Computed values

Compound & Case & Method & Remark & Mean nearest-neighbor distance of As [Å] & Displacement of As from the lattice site [Å] & Mean nearest-neighbor distance of the replaced atom in the undoped host [Å] \\
\hline
ZnSe:As (F-43m, N_As = 3.4×10²⁰ cm⁻³, 1.56% of Se sites) & r2SCAN cell size and shape kept as before doping, periodically spaced neutral dopants, local point group -43m & r2SCAN meta-GGA & not checked against measurements & 2.390 & 0.00 & 2.454 \\
S-site-doped 2H-MoS$_{2}$ (P63/mmc) with an atomic ratio As/(S + As) of 1.56% (5.8×10²⁰ cm⁻³) & 3D bulk layered phase, charge-neutral ordered dopants, undoped r2SCAN+rVV10 cell, 3m dopant site & r2SCAN+rVV10 & not checked against measurements & 2.539 & 0.19 & 2.405 \\